DFT results

O interstitial in amorphous InGaZnO4, mean over sites by r²SCAN (remark: a learned potential made the glass; not checked against measurements, and a related check on crystals missed; the RPA puts such levels lower in energy) -> transition level below conduction band (0/-2) 0.84 eV
Cl-doped amorphous In-Ga-O (one Cl_O, In:Ga = 2:1), at an O site originally bonded to Ga at 1.85 Å, In at 2.07 Å, In at 2.11 Å by HSE06 (relaxed in HSE06) (remark: a learned potential made the glass; not checked against measurements; one site in one model; may include the glass's own relaxation) -> transition level below conduction band (+1/-1) -1.49 eV
F on O's site in amorphous In-Ga-Zn oxide (In:Ga:Zn = 1:4:1), at an O site originally bonded to Ga at 1.81 Å, Ga at 1.93 Å, Ga at 1.94 Å by HSE06 (relaxed in HSE06) (remark: a learned potential made the glass; not checked against measurements; one site in one model; the ion has left its site, so it's more like an interstitial near a neutral vacancy) -> transition level below conduction band (+1/-1) -0.46 eV
O vacancy filled by one H in amorphous In-Ga-Zn oxide, In:Ga:Zn atomic ratio 1:2:1, mean over sites by r²SCAN (remark: a learned potential made the glass; not checked against measurements; the RPA puts such levels lower in energy; some of its traps are shallow in r2SCAN, and may ionise in a larger cell) -> transition level below conduction band (+1/-1) -0.76 eV, transition level below conduction band (+1/-1, after any downhill hop at each charge) -0.86 eV
N-doped amorphous In-Ga-O (one N_O, In:Ga = 1:2), at an O site originally bonded to Ga at 1.86 Å, Ga at 1.87 Å, Ga at 2.06 Å by DD-PBE0 (remark: a learned potential made the glass; not checked against measurements, and a related check on crystals missed; a single hole may be bound too weakly; one site in one model) -> transition level below conduction band (+1/0) 1.67 eV, transition level below conduction band (0/-1) 1.39 eV, transition level above valence band (+1/0) 2.24 eV, transition level above valence band (0/-1) 2.52 eV
Al adsorbed on free-standing single-layer h-BN by dielectric-dependent range-separated hybrid r²SCAN (remark: the conduction band edge is a weakly bound state; such values missed their lab check) -> transition level below conduction band (+1/0) 4.07 eV, transition level below conduction band (0/-1) 0.97 eV
interstitial O in non-crystalline In-Zn oxide of metal ratio In:Zn = 2:1, at a site where it rests at charge 0 as a peroxide ion, with O bonded to In at 2.17 Å, In at 2.18 Å, and O bonded to In at 2.14 Å, In at 2.26 Å by HSE (remark: a learned potential made the glass; not checked against measurements, and a related check on crystals missed; a single hole may be bound too weakly; one site in one model) -> transition level below conduction band (0/-1) 0.20 eV, transition level below conduction band (-1/-2) 0.98 eV, transition level above valence band (0/-1) 1.78 eV, transition level above valence band (-1/-2) 1.00 eV
interstitial O in non-crystalline In-Zn oxide of metal ratio In:Zn = 5:1, at a site where it rests at charge 0 as a peroxide ion, with O bonded to In at 2.12 Å, In at 2.19 Å, and O bonded to In at 2.18 Å, In at 2.42 Å by DD-PBE0 (remark: a learned potential made the glass; not checked against measurements, and a related check on crystals missed; a single hole may be bound too weakly; one site in one model) -> transition level below conduction band (0/-1) -0.01 eV, transition level below conduction band (-1/-2) 1.03 eV, transition level above valence band (0/-1) 2.62 eV, transition level above valence band (-1/-2) 1.57 eV
O_i defect in amorphous In-Ga-Zn oxide, cation ratio In:Ga:Zn = 3:2:1, at a site where it rests at charge 0 as a peroxide ion, with O bonded to Zn at 2.10 Å, In at 2.13 Å, In at 2.37 Å, and O bonded to Ga at 2.08 Å, In at 2.27 Å, In at 2.58 Å by DD-PBE0 (remark: a learned potential made the glass; not checked against measurements, and a related check on crystals missed; a single hole may be bound too weakly; one site in one model) -> transition level below conduction band (0/-1) 0.54 eV, transition level below conduction band (-1/-2) 1.68 eV, transition level above valence band (0/-1) 2.50 eV, transition level above valence band (-1/-2) 1.36 eV
an O vacancy in amorphous In-Ga oxide (In:Ga = 1:5), 180-atom sample no. 7 by DD-PBE0 (remark: a learned potential made the glass; not checked against measurements) -> transition level below conduction band (+2/0, between each charge's most stable site) 0.47 eV
O_i defect in amorphous In-Ga-Zn oxide, cation ratio In:Ga:Zn = 4:1:1, at a site where it rests at charge 0 as a peroxide ion, with O bonded to In at 2.12 Å, Ga at 2.18 Å, and O bonded to Zn at 1.97 Å, In at 2.12 Å by HSE (remark: a learned potential made the glass; not checked against measurements, and a related check on crystals missed; the RPA puts such levels lower in energy; one site in one model; includes a lasting rearrangement of the glass) -> transition level below conduction band (0/-2) 1.10 eV
interstitial O2 in an amorphous In–Ga–Zn oxide with atomic ratio In:Ga:Zn = 2:3:1, at a site beside a void where it rests at charge 0 as a triplet O2 molecule, with O bonded to no metal, and O bonded to no metal by r²SCAN (remark: a learned potential made the glass; not checked against measurements, and a related check on crystals missed; one site in one model) -> transition level below conduction band (0/-1) 0.56 eV
O-site vacancy in amorphous quaternary In–Ga–Zn–O, In:Ga:Zn = 1:1:2, 162-atom sample no. 1 by HSE (remark: a learned potential made the glass; not checked against measurements; the RPA puts such levels lower in energy; corrected for the glass's own relaxation) -> transition level below conduction band (+2/0, between each charge's most stable site) 0.09 eV
O-site vacancy in amorphous quaternary In–Ga–Zn–O, In:Ga:Zn = 1:1:4, 156-atom sample no. 5 by DD-PBE0 (remark: a learned potential made the glass; not checked against measurements; corrected for the glass's own relaxation) -> transition level below conduction band (+2/0, between each charge's most stable site) 0.26 eV
O_i defect in amorphous In-Ga-Zn oxide, cation ratio In:Ga:Zn = 2:1:3, at a site where it rests at charge 0 as a peroxide ion, with O bonded to In at 2.09 Å, In at 2.19 Å, and O bonded to In at 2.20 Å, Zn at 2.24 Å by r²SCAN (remark: a learned potential made the glass; not checked against measurements, and a related check on crystals missed; the RPA puts such levels lower in energy; one site in one model) -> transition level below conduction band (0/-2) 0.81 eV
substitutional Cl at the O site in amorphous Ga2O3, mean over sites by DD-PBE0 (remark: a learned potential made the glass; not checked against measurements) -> transition level below conduction band (+1/-1) 0.58 eV